DFT results

At the r2SCAN+rVV10 level, neutral antisite Ge on the Se sublattice (Ge_Se) (site 2 of 4) in Sc2GeSe4 in R3m (28-atom supercell, elemental reference states) shows a formation energy of 4.5 eV.
At the MACE-MPA-0 (machine-learned potential) level, neutral antisite Ni on the Mg sublattice (Ni_Mg) in Mg2Ni3In3 in P6_3/mcm (32-atom supercell, elemental reference states) shows a formation energy of 0.2 eV.
At the r2SCAN+rVV10 level, neutral antisite Ge on the Sn sublattice (Ge_Sn) in SnGe10Si in P3m1 (48-atom supercell, elemental reference states) shows a formation energy of -0.3 eV.
According to DFT-PBEsol, neutral antisite Te on the Cd sublattice (Te_Cd) (site 7 of 7) in ordered Cd0.875Zn0.125Se0.625Te0.375 in P3m1 (48-atom supercell, elemental reference states) has a formation energy of 2.3 eV.
At the DFT-r2SCAN level, the neutral Ni self-interstitial (Ni_i) in NiCr2S4 in Fd-3m (28-atom supercell, elemental reference states) (remark: doubtful: it includes the strain energy of another functional's geometry) shows a formation energy of 2.5 eV.
According to DFT-PBEsol, a neutral N vacancy (V_N) (site 6 of 8) in YSc6InN8 in R3m (48-atom supercell, elemental reference states) has a formation energy of 1.6 eV.
According to DFT-HSE06, a neutral Al vacancy (V_Al) in CaPt3Al2 in P6/mmm (36-atom supercell, elemental reference states) (remark: doubtful: it includes the strain energy of another functional's geometry) has a formation energy of 2.7 eV.
At the DFT-PBEsol level, a neutral Rh vacancy (V_Rh) in LaRh4Ge2 in P4_2/mnm (28-atom supercell, elemental reference states) shows a formation energy of 2.0 eV.
According to SevenNet-l3i5 (machine-learned potential), neutral antisite Zn on the Pd sublattice (Zn_Pd) in SrPdZnGe2 in I-4m2 (25-atom supercell, elemental reference states) has a formation energy of 0.7 eV.
At the MACE-MPA-0 (machine-learned potential) level, the neutral Se self-interstitial (Se_i) in Tl3AsSe3 (thallium arsenic selenide) in R3m (28-atom supercell, elemental reference states) shows a formation energy of 0.6 eV.
At the PET-OMat-S+D3(BJ) (machine-learned potential) level, neutral antisite Sc on the Ga sublattice (Sc_Ga) in Sc2Ga2GeO8 in C2/m (26-atom supercell, elemental reference states) shows a formation energy of -4.1 eV.
According to SevenNet-0 (machine-learned potential), a neutral Se vacancy (V_Se) (site 1 of 3) in Pt3TeS2Se3 in P3m1 (36-atom supercell, elemental reference states) (remark: doubtful: it includes the strain energy of another functional's geometry) has a formation energy of 0.7 eV.